{"compound": "ZrMoN2", "space_group": "P-3m1", "system": "biaxial ε_∥ = +2%, (11-20) plane", "method": "LDA", "remark": "doubtful", "average v_F [10⁵ m/s]": 3.370}
{"compound": "PbSnBi2", "space_group": "P3m1", "system": "biaxial ε_∥ = +1.5%, (0001) plane", "method": "PBE", "remark": "doubtful", "average v_F [10⁵ m/s]": 5.440}
{"compound": "AuLi", "space_group": "Pm-3m", "system": "keeping the PdLi lattice", "method": "PBEsol", "remark": "doubtful", "average v_F [10⁵ m/s]": 8.925}
{"compound": "AuCu3-type LaPd3", "system": "biaxial ε_∥ = -3%, (001) plane", "method": "r2SCAN", "average v_F [10⁵ m/s]": 7.725, "energy relative to the unstrained structure [meV per atom]": 21.34, "mean in-plane stress (negative in compression) [GPa]": -6.484}